First-principles data

* muriate of potash (KCl), film with its surfaces parallel to the (110) planes, around 11 Å in thickness: revPBE electron affinity 0.53 eV